* Fe9O11(OH)4Br (space group P1): r2SCAN+U+rVV10 shear modulus 24 GPa, Young's modulus 63 GPa
* SnNa2TeO6 (space group P21/c): r²SCAN shear modulus 96 GPa, Young's modulus 236 GPa